Computed values

formula & space group & theory & average distance from N to its 6 nearest neighbors [Å] & average distance from P to its 6 nearest neighbors [Å] \\
\hline
Sc$_{6}$In$_{3}$PN$_{2}$ & C2/m & r²SCAN & 2.262 & 2.495 \\